Calculations on GaAlSbAs (Cm, no. 8) with DFT-LDA yield a calculated electronic band gap of 0.30 eV.

Calculations on a (11-20) slab of Rb2LiFeF6 (P-3m1, no. 164) (12.1 Å thick film) with DFT (PBEsol) yield an IP of 5.74 eV.